First-principles data

According to r2SCAN meta-GGA, Co replacing Pd (CoPd) in PtPd3Ga4 (R3, rhombohedral) (1 in 12) has a ΔE_sub of 1.5 eV. At the GGA-PBEsol level, Sc5AuAl4 (P4/mmm) shows a C44 of 80.29 GPa, a Poisson's ratio (Voigt–Reuss–Hill average) of 0.300, a vL (polycrystal) of 5.473 km s⁻¹, an isotropic aggregate VS of 2.925 km s⁻¹ and a θD from elastic constants of 365.7 K. According to AK13, Rb2Zn3O4 (C2/c, monoclinic) has a calculated largest gap near EF of 2.953 eV and a calculated E_LUMO − E_HOMO of 2.953 eV. According to PET-OMat-S (machine-learned potential), HfCoNiZn (F-43m) has an atomic volume of 14 Å^3/atom. At the PET-OMat-S (machine-learned potential) level, In substituting for Al (site 3 of 3) in Sc2GaAl3N6 (P4mm) (1 in 12) shows a ΔE_sub of 3.3 eV. According to GGA-PBEsol, the (001) facet of SnGe (Pmma, orthorhombic) (18.5 Å film, hydrogen-capped) has a density of states within about 0.2 eV of the Fermi energy of 0.055 states/eV per atom and a surface energy referenced to the bulk and molecular H2 of 0.774 J/m2. According to GGA-PBEsol, Fe3NiN (Pm-3m, cubic) has an atomic volume of 10 Å^3/atom. At the HSE06 hybrid DFT level, the (10-10) facet of Pb4Cd2Se5Te (P-3m1, trigonal) (11.0 Å film) shows an IP of 5.5 eV. According to WC+SOC, CsRbAuP (Ama2, orthorhombic) has a me* of 0.48 m_0. At the HSE06 hybrid DFT level, the (101) facet of Ti4MoIr5 (P4/mmm, tetragonal) (8.5 Å film) (remark: doubtful: it includes the strain energy of another functional's geometry) shows a surface energy of 2.8 J/m2. According to HSE06 hybrid DFT, NaSr3PbB3N6 (R-3m) has an orientationally averaged effective hole mass (harmonic average) of 0.716 m_0, a G_Hill of 42.54 GPa, an E_Hill of 108.0 GPa, a highest phonon frequency at q = 0 for the cell used in the calculation of 1707 cm⁻¹, a Poisson's ratio (Voigt–Reuss–Hill average) of 0.269 and a vL (polycrystal) of 5.349 km s⁻¹. At the AM05 level, Sr3Pt (P312, trigonal) shows a density of states within about 0.4 eV of the Fermi energy of 0.613 states/eV per atom. According to MACE-MPA-0 (machine-learned potential), Rb2OsO4 (I-42m, tetragonal) (remark: doubtful: it relaxed to a cell whose proportions differ from the given one's by over 8%) has a lowest optical-branch frequency at the BZ center (negative for an imaginary mode) of 59.54 cm⁻¹. According to AM05, Co replacing Cu (CoCu) in HfTiAuCu (P4mm, tetragonal) (25% Co) has a density of states within about 0.4 eV of the Fermi energy of 0.732 states/eV per atom. At the r2SCAN meta-GGA level, a neutral Ir-on-Ta antisite (site 2 of 4) in TaVIr2Ge2 (Pm) (48-atom cell, from the pure elements) shows a formation energy E_f of 2.8 eV. At the r2SCAN meta-GGA level, the (11-20) facet of CoPd3 (R-3m, rhombohedral) (8.1 Å film) shows a vacuum work function of 4.6 eV. At the HSE06 hybrid DFT level, the (10-10) facet of Ti6Al2O (P-3m1, trigonal) (9.9 Å film) shows a vacuum work function of 4.0 eV. At the r2SCAN meta-GGA level, Mg4Ag5Sn (P4/mmm, tetragonal) shows a density of states within about 0.2 eV of the Fermi energy of 0.269 states/eV per atom. According to r2SCAN meta-GGA, the (110) surface of ZrV2Ru3 (P4/mmm) (6.3 Å film) has a density of states within about 0.2 eV of the Fermi energy of 1.005 states/eV per atom. At the GAM level, a (001) film of Ir2O2F3 (about 11 Å thick (on the ordered crystal's own axes), with Cl for the outermost F) shows a magnetic moment per atom of 0.1 μB/atom. At the PBEsol0 level, W replacing Ag (WAg) (5-fold site) in Ag6GeSO8 (I4_1/amd, tetragonal) (1 in 12) (remark: doubtful: the run may have ended in a false, metastable or unconverged electronic or spin state) shows a calculated E_LUMO − E_HOMO of 0.000 eV. At the GGA-PBEsol level, the (100) surface of Nb6WPd (I4/mmm) (6.9 Å film) shows a density of states within about 0.2 eV of the Fermi energy of 1.300 states/eV per atom. At the mBEEF level, Hg replacing Ga (HgGa) in chromium gallium carbide MAX phase (1 in 8) shows a density of states within about 0.4 eV of the Fermi energy of 0.576 states/eV per atom, a DOS spin polarization near EF of 35.94 %, a net spin magnetic moment per cell of 22.12 Bohr magnetons and a largest local magnetic moment (spin contribution) of 2.323 Bohr magnetons. According to GGA-PBEsol, a slab model of the (100) surface of TiCo4Ge6 (about 9 Å thick (on the ordered crystal's own axes), with Pd for the outermost Co) has a density of states within about 0.2 eV of the Fermi energy of 0.661 states/eV per atom. At the r²SCAN+rVV10 level, the (001) facet of PtNiSi (P4/nmm, tetragonal) (12.0 Å film) shows a density of states within about 0.2 eV of the Fermi energy of 0.237 states/eV per atom. According to r2SCAN meta-GGA, Al replacing Ge (AlGe) in CrCoGe (P6_3/mmc, hexagonal) (1 in 12) has a unit cell dimension a of 4.056 Å, a cell length c of 5.293 Å, a ⟨d⟩ from the doped site to its 11 NNs of 2.598 Å and a ΔV_atom/V_atom of 0.103 %. According to r2SCAN meta-GGA, Cu3ZnAl2 (Imma, orthorhombic) has a unit cell dimension a of 4.164 Å, a length of lattice vector b of 5.841 Å, a cell length c of 12.53 Å, a density ρ of 6.757 g/cm3, an average distance from each atom to its closest neighbor of 2.539 Å and a minimum interatomic distance of 2.534 Å. According to HSE06 hybrid DFT, Ti2V2Cr (Fmmm, orthorhombic) has a calculated energy band gap of 0.0 eV. At the GGA-PBEsol level, the (010) facet of Cs2PbSbH (P2_1/m, monoclinic) (9.3 Å film) shows a surface energy of 0.3 J/m2. According to r²SCAN+SOC, PdAg8 (I4/mmm, tetragonal) has a density of states within about 0.2 eV of the Fermi energy of 0.241 states/eV per atom. According to r²SCAN0, Si substituting for Ge in MgAg2GeS4 (Pmn21) (1 in 4) has a calculated largest gap near EF of 3.392 eV and a calculated E_LUMO − E_HOMO of 3.392 eV. According to r²SCAN+D3(BJ), Li substituting for Zn (site 4 of 6) in Zn6S3Se2Te (P3m1) (1 in 18) (remark: doubtful) has a net spin magnetic moment per cell of 0.287 Bohr magnetons and a largest local magnetic moment (spin contribution) of 0.056 Bohr magnetons.